{"compound": "β-Ga2O3", "space_group": "C2/m", "system": "Fe_Ga-Li_i, charge +1, spin 5/2, on the Ga site with 6 O at a mean 2.00 Å, about C1 symmetry, nucleus: O with 1 Li at 1.83 Å, 2 Ga at 1.87 to 2.04 Å and 1 Fe at 2.00 Å, 2.0 Å from the atom with the most spin", "method": "PBEsol on HSE06 geometries", "isotropic part of the ¹⁷O hyperfine tensor [MHz]": -12.8, "A_dip(¹⁷O) (A∥ = A_iso + 2A_dip) [MHz]": -2.09, "e²qQ/h for ¹⁷O [MHz]": 4.06, "spin density integrated over the atom's Voronoi cell [electrons]": 0.141}